Task: estimate the r2SCAN result for MoMnFe2 (F-43m).
Answer: ratio of absorption cross-section to particle volume for a small sphere suspended in water at wavelengths of 400 to 700 nm 8.8 μm²/μm³ and ratio of absorption cross-section to particle volume for a small sphere suspended in water at wavelengths of 700 to 1350 nm 3.5 μm²/μm³

Q: What does r2SCAN+rVV10 give for TiPd₂Te₃ (P2₁/m)?
A: The ratio of absorption cross-section to particle volume for a small sphere suspended in water at wavelengths of 400 to 700 nm is 15 μm²/μm³ and the ratio of absorption cross-section to particle volume for a small sphere suspended in water at wavelengths of 700 to 1350 nm is 7.8 μm²/μm³.

Task: estimate the r2SCAN result for PbPd₆Th (P4/mmm).
Answer: ratio of absorption cross-section to particle volume for a small sphere suspended in water at wavelengths of 400 to 700 nm 12 μm²/μm³ and ratio of absorption cross-section to particle volume for a small sphere suspended in water at wavelengths of 700 to 1350 nm 3.6 μm²/μm³

Task: estimate the r2SCAN+rVV10 result for IrRhTe₄ (P2/m).
Answer: ratio of absorption cross-section to particle volume for a small sphere suspended in water at wavelengths of 400 to 700 nm 15 μm²/μm³ and ratio of absorption cross-section to particle volume for a small sphere suspended in water at wavelengths of 700 to 1350 nm 7.0 μm²/μm³